Simulation summary

Formula & Symmetry & Method & Result & measured \\
\hline
Ag₂CaPbBr₆ & R3 & PBEsol & shear modulus (Hill average) 6.31 GPa; Young's modulus (Hill average) 17.80 GPa; elastic constant C11 40.31 GPa; elastic constant C12 28.31 GPa; elastic constant C13 30.07 GPa & - \\
Li₂InGaTe₄ & I4̄2m & MACE-MPA-0 (machine-learned potential) & shear modulus (Hill average) 11.73 GPa; Young's modulus (Hill average) 30.79 GPa; elastic constant C11 38.45 GPa; elastic constant C12 25.15 GPa; elastic constant C13 21.53 GPa; elastic constant C33 34.80 GPa & - \\
HfZr3Au2 & P4mm & PET-OMat-S (machine-learned potential) & shear modulus (Hill average) 44.05 GPa; Young's modulus (Hill average) 117.3 GPa; elastic constant C11 174.0 GPa; elastic constant C12 69.27 GPa; elastic constant C13 103.9 GPa; elastic constant C33 141.2 GPa & - \\
MgHgSn₂As₄ & I4̄ & MACE-MPA-0 (machine-learned potential) & shear modulus (Hill average) 13.01 GPa; Young's modulus (Hill average) 35.71 GPa; elastic constant C11 59.60 GPa; elastic constant C12 42.46 GPa; elastic constant C13 40.35 GPa; elastic constant C33 54.18 GPa & - \\
In2Al2AsSb3 & P-4m2 & PET-OMAD-S (machine-learned potential) & shear modulus (Hill average) 23.19 GPa; Young's modulus (Hill average) 60.05 GPa; elastic constant C11 84.59 GPa; elastic constant C12 23.71 GPa; elastic constant C13 38.83 GPa; elastic constant C33 66.56 GPa & - \\
Cd₅HgZn₂Te₈ & P3m1 & Stillinger-Weber (force field) & shear modulus (Hill average) 19.35 GPa; Young's modulus (Hill average) 50.88 GPa; elastic constant C11 76.12 GPa; elastic constant C12 34.30 GPa; elastic constant C13 29.49 GPa; elastic constant C33 72.87 GPa & - \\
Nb & Im-3m & PET-OMAD-S (machine-learned potential) & shear modulus (Hill average) 22.19 GPa; Young's modulus (Hill average) 63.40 GPa; elastic constant C11 196.3 GPa; elastic constant C12 123.0 GPa; elastic constant C44 15.66 GPa; Poisson's ratio (Hill average) 0.428 & shear modulus 37.5 GPa (bcc, polycrystal, 298 K), Young's modulus 110 GPa (bcc), C11 247 GPa (single crystal, 300 K), C12 134 GPa (cubic, single crystal, 298 K), C44 28.73 GPa (bcc, single crystal, 300 K), Poisson's ratio 0.397 (bcc, 298 K) \\
Pd₃Cu & Pmm2 & PET-OMAD-S (machine-learned potential) & shear modulus (Hill average) 51.16 GPa; Young's modulus (Hill average) 140.4 GPa; Poisson's ratio (Hill average) 0.372; longitudinal speed of sound in a polycrystal 4.690 km/s; transverse speed of sound in a polycrystal 2.114 km/s; elastic Debye temperature 295.3 K & - \\
InAlPAs & R3m & r2SCAN & shear modulus (Hill average) 38.96 GPa; Young's modulus (Hill average) 99.05 GPa; elastic constant C11 132.0 GPa; elastic constant C12 46.52 GPa; elastic constant C13 37.70 GPa & - \\
In₅AlAs₂Sb₄ & P3m1 & PBEsol & shear modulus (Hill average) 21.84 GPa; Young's modulus (Hill average) 56.78 GPa; elastic constant C11 79.17 GPa; elastic constant C12 33.60 GPa; elastic constant C13 27.75 GPa; elastic constant C33 89.21 GPa & - \\
Mg₂La₃In & Cmmm & PET-OMat-S (machine-learned potential) & shear modulus (Hill average) 16.42 GPa; Young's modulus (Hill average) 42.77 GPa; Poisson's ratio (Hill average) 0.302; longitudinal speed of sound in a polycrystal 3.351 km/s; transverse speed of sound in a polycrystal 1.784 km/s; elastic Debye temperature 188.7 K & - \\
CaAuHg₃ & I4mm & PET-OMat-S (machine-learned potential) & shear modulus (Hill average) 6.45 GPa; Young's modulus (Hill average) 18.27 GPa; elastic constant C11 37.86 GPa; elastic constant C12 36.74 GPa; elastic constant C13 30.29 GPa; elastic constant C33 62.16 GPa & - \\